Simulation summary

When stannite copper manganese tin selenide (space group I-42m) is calculated with DFT (r2SCAN), the CBM effective mass is 0.10 m_e.

When MgPd2Pb (space group Fm-3m) (wavelength: 633, thickness: 10) is calculated with PBEsol, from the optical spectrum, the intraband plasma energy ħω_p is 6.30 eV.